Task: estimate the r2SCAN result for Sc₄Pt₃Zn (No. 166).
Answer: formation energy -1.1 eV atom⁻¹

Task: estimate the r2SCAN+rVV10 result for Mg(520) (No. 213).
Answer: work function 3.7 eV
Experiment gives Mg (P63/mmc) a work function of 3.7 eV (in vacuum).

Q: What does HSE06 give for arsenopyrite-type FeAsSe?
A: The calculated smallest direct gap is 1.33 eV.
When FeAsSe (P21/c) is measured, the band gap is 0.6 eV (arsenopyrite type, ceramic, thermal gap, from resistivity at 600-900 K, resistivity vs temperature).

Q: What does r2SCAN+rVV10 give for Ca₃CuAg (No. 11)?
A: The V/N is 27 Å^3/atom.

Task: estimate the r2SCAN result for NaScP₂S₆ (No. 163).
Answer: theoretical density 2.31 g/cm^3, formation energy with respect to competing phases 17 meV/atom and atomization energy per atom 3.97 eV atom⁻¹

Task: estimate the HSE06 result for LuAgS₂ (No. 141).
Answer: calculated band gap 1.8 eV

Task: estimate the HSE06 result for Y2(CN2)NBr (Cmmm).
Answer: calculated band gap 2.9 eV

Q: What does HSE06 give for NiSc₇W₁₂O₄₈ (No. 1)?
A: The calculated smallest direct gap is 2.21 eV.

Task: estimate the r2SCAN result for Sr₃Cd₄Sn₄ (No. 71).
Answer: net spin moment 0.0 Bohr magnetons per atom

Task: estimate the r2SCAN result for Pd₅Al₃(114) (No. 139).
Answer: specific surface energy 1.4 J/m²

Q: What does DD-r2SCANH with spin-orbit coupling give for orthorhombic Sr₂Si?
A: The calculated band gap is 0.9 eV.

Task: estimate the HSE06 result for NaAlTe₂ (No. 122).
Answer: calculated band gap 3.1 eV